Calculated properties

AlGa₅As₆ [C222] (+2% biaxial strain in the (001) plane) was studied in GFN1-xTB (tight binding), where its strain energy per atom equals 4.475 meV/atom and its average in-plane normal stress (+ tensile, − compressive) equals 1.492 GPa.

ordered W₀.₅Mo₀.₅Al₅ [P312] (+6.75% shear strain between [11-20] and [1-100]) was studied in EAM (force field), where its strain energy per atom equals 5.503 meV/atom and its shear stress equals 1.500 GPa.

GeSi₆C [Pm] (+3% biaxial strain in the (010) plane, other dimensions held) was studied in PET-OMat-S (machine-learned potential), where its strain energy per atom equals 22.75 meV/atom and its average in-plane normal stress (+ tensile, − compressive) equals 6.364 GPa.

Within GGA-PBEsol, GeSi2O6 [C222] (+2% biaxial strain in the (100) plane) (remark: doubtful) is found to have a strain energy per atom of 5.722 meV/atom.

Within PET-OMAD-S (machine-learned potential), SbBN₂ [R3m] (-1.6% biaxial strain in the (0001) plane) is found to have a strain energy per atom of 9.364 meV/atom and an average in-plane normal stress (+ tensile, − compressive) of -9.095 GPa.

Within CHGNet 0.3.0 (machine-learned potential), AlMn₂B₂ MAB phase [Cmmm] (+1.2% uniaxial strain along [100]) is found to have a strain energy per atom of 0.562 meV/atom and a uniaxial stress σ (positive in tension) of 1.740 GPa.

Fe3Co2Mn [P-3m1] (+0.5% biaxial strain in the (0001) plane) was studied in MEAM (force field), where its strain energy per atom equals 0.752 meV/atom and its average in-plane normal stress (+ tensile, − compressive) equals 2.037 GPa.

Ti₄CN₃ [Cmmm] (+1% biaxial strain in the (001) plane) was studied in CHGNet 0.3.0 (machine-learned potential), where its strain energy per atom equals 2.063 meV/atom and its average in-plane normal stress (+ tensile, − compressive) equals 3.419 GPa.